First-principles data

At the HISS level, a V_S–Cl complex near the a-SiO2/1L-MoS2 interface (1.5 Å into the monolayer MoS2 from interface 1) (remark: one site in one model; shallow levels aren't counted) shows an energetically favored charge state with E_F at the top of the valence band of monolayer MoS2 of 1 e and a ground-state defect charge q with ε_F at the monolayer MoS2 conduction-band minimum of -1 e. According to HSE06+D3(BJ), an O dangling bond with two Al back bonds close to the interface of amorphous Al2O3 on monolayer MoS2 (1.3 Å into the amorphous Al2O3 from interface 1) (remark: one site in one model; shallow levels aren't counted; the defect moves or rebonds away from this site; includes a wider rearrangement of the stack; its depth differs with its charge) has an energetically favored charge state with E_F at the top of the valence band of monolayer MoS2 of 1 e and a ground-state defect charge q with ε_F at the monolayer MoS2 conduction-band minimum of -1 e.